DFT results

According to PBEsol+D3, CdHgTe2 (100) (Pmn21) (6.9 Å slab) has an EA of 3.4 eV.